Simulation summary

compound & system & theory & remark & result \\
\hline
Si in place of Al paired with C in place of N at the 180° domain wall on (21-30) in wurtzite AlN & an IDB* with a kink every 2½ cells, whose step moves those kinks, charge 0, defect at (0.333, 0.667, 0) and (-0.333, 0.333, 0) of the non-polar parent's cell, one defect per 82 Å² of wall & LDA on r²SCAN+rVV10 geometries & not checked against measurements & defect binding energy at the domain wall, where positive values favour binding 0.070 eV; magnitude of the defect energy difference between the two domains 0.000 eV \\
Y in place of Hf at the 180° domain wall on (100) in polar orthorhombic (Pca21) HfO2 & with the tetragonal pattern kept and the polar layers in register, charge -1, defect at (0, 0, 0) of the non-polar parent's cell, one defect per 51 Å² of wall & HSE06 on r²SCAN+rVV10 geometries & not checked against measurements; the fixed cell favours places midway through a step; uncorrected for its images' field, which can attract the wall & defect binding energy at the domain wall, where positive values favour binding 0.073 eV \\
Zr dopant on the Hf site at the 180° (100) domain wall in orthorhombic Pca2_1 Hf$_{0.5}$Zr$_{0.5}$O$_2$ & with the tetragonal pattern reversed and the polar layers in register, cations ordered in planes that alternate along c, charge 0, defect at (0, 0, 0) of the non-polar parent's cell, one defect per 51 Å² of wall & r²SCAN+rVV10 & not checked against measurements & defect binding energy at the domain wall, where positive values favour binding 0.034 eV; magnitude of the defect energy difference between the two domains 0.000 eV \\
paired La_Zr and V_O at the 180° DW on (010) in o-ZrO$_2$ (Pca2_1) & Pbca-like wall with tetragonal mode reversed and polar layers in registry, q = +1, defect pair at (0, 0, 0) and (0.25, -0.25, 0.25) in the nonpolar parent cell, 3-fold coordinated O site, one pair per 54 Å² of wall & HSE06 on r²SCAN+rVV10 geometries & not checked against measurements; the defect's form is only metastable; uncorrected for its images' field, which can attract the wall & defect binding energy at the domain wall, where positive values favour binding 0.063 eV; magnitude of the defect energy difference between the two domains 0.003 eV \\
F in place of O at the 180° domain wall on (100) in polar orthorhombic (Pca21) Hf0.5Zr0.5O2 & with the tetragonal pattern reversed and the polar layers in register, cations ordered in planes that alternate along c, charge +1, defect at (0.25, 0.75, 0.25) of the non-polar parent's cell, 3-fold O site, one defect per 51 Å² of wall & LDA on r²SCAN+rVV10 geometries & not checked against measurements; uncorrected for its images' field, which can attract the wall & defect binding energy at the domain wall, where positive values favour binding 0.268 eV; magnitude of the defect energy difference between the two domains 0.004 eV \\
Mg substituting for Ga at the 180° domain wall on (10$\bar{1}$0) in wurtzite GaN & zigzag IDB* wall, defect charge q = -1, A$_{wall}$ = 197 Å² per defect & HSE06 on r²SCAN+rVV10 geometries & not checked against measurements; uncorrected for its images' field, which can attract the wall & defect binding energy at the domain wall, where positive values favour binding 0.094 eV; magnitude of the defect energy difference between the two domains 0.000 eV \\
Sc_Al–O_N pair at the 180° (21$\bar{3}$0) domain wall in wurtzite AlN & IDB*-type boundary kinked every 2½ cells, advancing by displacement of its kinks, defect in the +1 charge state occupying (0.333, 0.667, 0) and (0.667, 0.333, 0) of the non-polar parent structure's cell, 82 Å² of wall per defect & r²SCAN on r²SCAN+rVV10 geometries & not checked against measurements; uncorrected for its images' field, which can attract the wall & defect binding energy at the domain wall, where positive values favour binding 0.214 eV; magnitude of the defect energy difference between the two domains 0.000 eV \\
Y dopant on the Hf site at the 180° (010) domain wall in orthorhombic Pca2_1 Hf$_{0.5}$Zr$_{0.5}$O$_2$ & with the tetragonal pattern reversed and the polar layers in register, which is locally Pbca, cations ordered in planes that alternate along c, at +1% biaxial strain across the polar axis, charge -1, defect at (0, 0, 0) of the non-polar parent's cell, one defect per 53 Å² of wall & r²SCAN on r²SCAN+rVV10 geometries & not checked against measurements; uncorrected for its images' field, which can attract the wall & defect binding energy at the domain wall, where positive values favour binding 0.054 eV; magnitude of the defect energy difference between the two domains 0.000 eV \\
Ti dopant on the Zr site at the 180° (010) domain wall in orthorhombic Pca2_1 ZrO$_2$ & tetragonal order reversed and polar layers in registry across the DW (local Pbca structure), defect charge 0, site (0, 0, 0) of the nonpolar reference cell, 1 defect/54 Å² of DW & LDA on r²SCAN+rVV10 geometries & not checked against measurements & defect binding energy at the domain wall, where positive values favour binding 0.006 eV; magnitude of the defect energy difference between the two domains 0.001 eV \\
O_N–V_Al complex at the 180° domain wall parallel to (21$\bar{3}$0) in wz-AlN & IDB*-type boundary kinked every 2½ cells, advancing by displacement of its kinks, defect in the -2 charge state occupying (0.333, 0.667, 0) and (-0.333, 0.333, 0) of the non-polar parent structure's cell, 82 Å² of wall per defect & r²SCAN+rVV10 & not checked against measurements; uncorrected for its images' field, which can attract the wall & defect binding energy at the domain wall, where positive values favour binding 0.573 eV; magnitude of the defect energy difference between the two domains 0.000 eV \\
Sc_Ga–O_N pair at the 180° (10$\bar{1}$0) domain wall in wurtzite GaN & IDB* inversion domain boundary, zigzag, net defect charge +1e, x, y, z = (0.333, 0.667, 0) and (0.333, 0.667, -0.5) in the nonpolar parent phase, one defect in every 99 Å² of boundary & LDA on r²SCAN+rVV10 geometries & not checked against measurements; uncorrected for its images' field, which can attract the wall & defect binding energy at the domain wall, where positive values favour binding -0.017 eV; magnitude of the defect energy difference between the two domains 0.308 eV \\
W dopant on the Hf site at the 180° (010) domain wall in orthorhombic Pca2_1 HfO$_2$ & tetragonal mode preserved across the wall, polar layers in registry, charge state +2, defect at (0, 0, 0) in the nonpolar parent cell, one defect per 53 Å² of wall & LDA on r²SCAN+rVV10 geometries & not checked against measurements; uncorrected for its images' field, which can attract the wall & defect binding energy at the domain wall, where positive values favour binding 0.525 eV; magnitude of the defect energy difference between the two domains 0.002 eV \\
Sc_Al–V_N pair at the 180° (10$\bar{1}$0) DW in wurtzite-phase AlN & IDB* inversion domain boundary, zigzag, net defect charge +1e, x, y, z = (0.333, 0.667, 0) and (0.667, 0.333, 0) in the nonpolar parent phase, one defect in every 93 Å² of boundary & LDA on r²SCAN+rVV10 geometries & not checked against measurements; uncorrected for its images' field, which can attract the wall & defect binding energy at the domain wall, where positive values favour binding 0.246 eV; magnitude of the defect energy difference between the two domains 0.000 eV \\
Zn in place of Al at the 180° domain wall on (11-20) in wurtzite AlN & the armchair inversion boundary, charge -1, one defect per 107 Å² of wall & r²SCAN+rVV10 & not checked against measurements; uncorrected for its images' field, which can attract the wall & defect binding energy at the domain wall, where positive values favour binding 0.016 eV; magnitude of the defect energy difference between the two domains 0.000 eV \\
Si in place of Hf paired with a vacancy of O at the 180° domain wall on (010) in polar orthorhombic (Pca21) HfO2 & with the tetragonal pattern reversed and the polar layers in register, which is locally Pbca, charge 0, defect at (0, 0, 0) and (0.25, -0.25, 0.25) of the non-polar parent's cell, 3-fold O site, one defect per 53 Å² of wall & r²SCAN+rVV10 & not checked against measurements & defect binding energy at the domain wall, where positive values favour binding -0.022 eV; magnitude of the defect energy difference between the two domains 0.000 eV \\
B substituting for Al at the 180° domain wall on (11$\bar{2}$0) in wurtzite AlN & IDB in the armchair configuration, defect charge q = 0, DW area of 107 Å² per defect & PBEsol on r²SCAN+rVV10 geometries & not checked against measurements & defect binding energy at the domain wall, where positive values favour binding 0.194 eV; magnitude of the defect energy difference between the two domains 0.001 eV \\